Crystal, Symmetry, Case, Method, Remark, Result
intermetallic MnPt5Ni6, "Cmmm, no. 65", "(010) facet, 11.2 Å thick layer", PET-OMat-S (machine-learned potential), -, surface energy 2.02 J/m2
intermetallic NbPt2, "Immm, no. 71", "substitutional Cr on the Nb site (Cr_Nb), substituted fraction x = 1/9", HSE, -, substitution energy 1.60 eV
Y4BSeS2, "Cmmm, no. 65", -, PET-OMat-S (machine-learned potential), -, formation energy -1.62 eV/atom
CrPdAs, Pnma, "(010) surface, 5.7 Å film", HSE, doubtful: it includes the strain energy of another functional's geometry, surface energy 1.17 J/m2
intermetallic Ta2Ni5, "Ibam, no. 72", "(110) facet, 11.0 Å thick layer", HSE, -, calculated band gap 0.00 eV
Pb2CdSnTe4 (lead cadmium tin telluride), "R3m, no. 160", -, GGA-PBEsol, -, shear modulus (Hill average) 19.39 GPa; Young's modulus (Hill average) 51.29 GPa; elastic constant C11 74.39 GPa; elastic constant C12 33.46 GPa; elastic constant C13 38.20 GPa; elastic constant C33 65.06 GPa
La5GaSe4, I4/m, "(100) surface, 19.2 Å film", GGA-PBEsol, -, work function 2.66 eV
ZnSr2GeN, "P2_1/m, no. 11", -, PET-OMat-S (machine-learned potential), without LO-TO splitting, highest zone-center phonon frequency 546 cm-1
K3ReH6, Fm-3m, -, GGA-PBEsol, -, largest spin moment on one atom 1.619 μB
intermetallic Fe5Al8, "I-43m, no. 217", "substitutional Ru on the Fe site (Ru_Fe) (13-fold site), substituted fraction x = 1/10", WC, -, density of states within about 0.4 eV of the Fermi level 0.547 states/eV per atom; spin polarisation near the Fermi level -49.75 %; net spin moment of the cell 14.64 μB; largest spin moment on one atom 2.025 μB
intermetallic RuCu2Al6, "P-3m1, no. 164", "substitutional Ag on the Cu site (Ag_Cu), substituted fraction x = 1/8", GGA-PBEsol, -, density of states within about 0.4 eV of the Fermi level 0.386 states/eV per atom
intermetallic Ti3Mo2Pt, "P4/mmm, no. 123", -, BEEF-vdW, -, density of states within about 0.2 eV of the Fermi level 0.979 states/eV per atom
Ba3Sr3Ta2N6 (barium strontium tantalum nitride), "Pm, no. 6", -, HSE, -, calculated band gap 1.58 eV
Cd4SSeTe2, "P-4m2, no. 115", "neutral interstitial H atom (H_i), 32-site supercell, all Δμ = 0 relative to the elemental phases", LDA, doubtful: it includes the strain energy of another functional's geometry, formation energy 0.86 eV
intermetallic BaPd4Bi2, "P4_2/mnm, no. 136", "substitutional Cd on the Bi site (Cd_Bi), substituted fraction x = 1/8", HSE, -, density of states within about 0.4 eV of the Fermi level 0.411 states/eV per atom
Ca6SeTe5, "C2/m, no. 12", "(010) facet, 13.2 Å thick layer", HISS, -, ionization energy 5.11 eV
HfTaB4, P6/mmm, "Zr substituting for Hf, 1 in 4", r²SCAN+rVV10, -, substitution energy 0.00 eV
SnZnSSe, P3m1, "sheet, 2 layers", LDA, doubtful, electron affinity 4.16 eV
intermetallic SrSc2In3, "P4/mmm, no. 123", "(101) facet, 13.8 Å thick layer", GGA-PBEsol, -, surface energy 1.04 J/m2
intermetallic Ta2Mo3, "P4/mmm, no. 123", -, MACE-MPA-0 (machine-learned potential), -, elastic constant C44 62.56 GPa; Poisson's ratio (Hill average) 0.357; longitudinal speed of sound in a polycrystal 5.590 km/s; transverse speed of sound in a polycrystal 2.637 km/s; elastic Debye temperature 346.2 K
Hf2NbTe6 (hafnium niobium telluride), -, "neutral Te-site vacancy (V_Te) (next to 1 Hf and 2 Nb) in a sheet, supercell of 27 atoms", GGA-PBEsol, -, density of states within about 0.4 eV of the Fermi level 0.453 states/eV per atom
BaCrS3 (barium chromium sulfide), "P6_3/mmc, no. 194", "(10-10) facet, 22.8 Å thick layer", GGA-PBEsol, -, work function 4.08 eV
β-molybdenum digermanide, -, "substitutional Cd on the Ge site (Cd_Ge), dopant: Cd, 10%", r²SCAN+SOC, -, density of states within about 0.4 eV of the Fermi level 0.382 states/eV per atom
intermetallic Mg2CdSc3Ta3, "Fmm2, no. 42", -, GGA-PBEsol, -, volume 20.0 Å³/atom
SrCaU2O8 (strontium calcium uranium oxide), "P2/m, no. 10", "neutral U-site vacancy (V_U) (site 1 of 2), supercell of 24 atoms", PBEsol+SOC, -, "net spin moment of the cell 1.997 μB; largest spin moment on one atom 0.703 μB; largest orbital moment on one atom, in size 0.014 μB"
Sr2MgCu3As4 (strontium magnesium copper arsenide), "P-4m2, no. 115", "substitutional Al on the As site (Al_As) (site 2 of 3), substituted fraction x = 1/16", HSE, -, density of states within about 0.4 eV of the Fermi level 0.138 states/eV per atom
Ru2CoNiGe4 (ruthenium cobalt nickel germanide), "Cm, no. 8", -, PET-OMat-S (machine-learned potential), without LO-TO splitting, highest zone-center phonon frequency 296 cm-1
Sc4TiSb5 (scandium titanium antimonide), -, "(001) film, parent-cubic {100} orientation, thickness of about 14 Å, with replacement of the outermost scandium by yttrium", r²SCAN, -, calculated band gap 0.00 eV
intermetallic TiTaNi2Al4, "Pmm2, no. 25", -, optB86b-vdW, -, formation energy -0.32 eV/atom
Ga6NP2As3, Pm, "S substituting for N, 1 in 4", r²SCAN, -, substitution energy -1.86 eV
intermetallic Sr3Pd4Sn7, "P-1, no. 2", "neutral Sn-site vacancy (V_Sn) (12-fold site), 28-site supercell, all Δμ = 0 relative to the elemental phases", SevenNet-l3i5 (machine-learned potential), -, formation energy 0.66 eV
TaMn2B4 (tantalum manganese boride), "Immm, no. 71", "(010) facet, 6.2 Å thick layer", r²SCAN, -, density of states within about 0.2 eV of the Fermi level 0.392 states/eV per atom; spin polarisation near the Fermi level 4.40 %; largest spin moment on one atom 3.089 μB